DFT results

According to r²SCAN, TiSi3O8 (P3, no. 143) (remark: doubtful) has an electron effective mass of 4.59 electron masses.
At the GGA-PBEsol level, lead zirconate (P4mm, no. 99) (biaxially strained by +2% in the (001) plane) shows an electron effective mass of 0.34 electron masses.